When an ordered alloy with Sn on 1 of 8 In sites in InP (F-43m) (neutral In7SnP8 cell of symmetry F-43m, in tension along [111], other stresses relaxed) is calculated with r²SCAN, the transverse strain (perpendicular to the load and to [1-10], at 15% tensile strain) is -2.8 %, the transverse strain (perpendicular to the load and to [1-10], at 17.5% tensile strain) is -2.9 %, the transverse strain (perpendicular to the load and to [1-10], at 18.8% tensile strain) is -2.9 % and the transverse strain (perpendicular to the load and to [1-10], at 20% tensile strain) is -2.8 %.
When an ordered substitutional alloy with Pt occupying 1/16 of the Cu sites in Cu (No. 225) (neutral Cu15Pt cell of space group Im-3m, uniaxial tension along [110], other stress components relaxed) is calculated with r²SCAN, the transverse strain (perpendicular to the load and to [001], at 1% tensile strain) is 0.1 %, the transverse strain (perpendicular to the load and to [001], at 2.5% tensile strain) is 0.4 %, the transverse strain (perpendicular to the load and to [001], at 5% tensile strain) is 0.8 %, the transverse strain (perpendicular to the load and to [001], at 6.2% tensile strain) is 1.1 %, the transverse strain (perpendicular to the load and to [001], at 7.5% tensile strain) is 1.4 % and the transverse strain (perpendicular to the load and to [001], at 8.8% tensile strain) is 1.8 %.
We ran r²SCAN on an ordered substitutional alloy with Se occupying 1/16 of the Si sites in Si (No. 227) (charge-neutral Si15Se cell with R3m symmetry, under [111] uniaxial tensile stress, remaining stresses zero) (remark: the cell distorts with no load, and only one orientation of that was followed; a metastable form, as the cell has a lower one with no load) and found that its transverse strain (perpendicular to the load and to [1-10], at 1% tensile strain) is -0.2 %, its transverse strain (perpendicular to the load and to [1-10], at 2.5% tensile strain) is -0.5 %, its transverse strain (perpendicular to the load and to [1-10], at 5% tensile strain) is -0.9 %, its transverse strain (perpendicular to the load and to [1-10], at 7.5% tensile strain) is -1.3 %, its transverse strain (perpendicular to the load and to [1-10], at 10% tensile strain) is -1.6 % and its transverse strain (perpendicular to the load and to [1-10], at 12.5% tensile strain) is -1.8 %.
When an ordered substitutional alloy with Ta occupying 1/16 of the Ru sites in Ru (No. 194) (charge-neutral Ru15Ta cell with P-6m2 symmetry, under [0001] uniaxial tensile stress, remaining stresses zero) is calculated with r²SCAN (remark: run without spin, though a magnetic state lies lower at the highest stress), the transverse strain (along [2-1-10], at 11.2% tensile strain) is -2.0 %, the transverse strain (along [2-1-10], at 12.5% tensile strain) is -2.3 % and the transverse strain (along [2-1-10], at 15% tensile strain) is -2.8 %.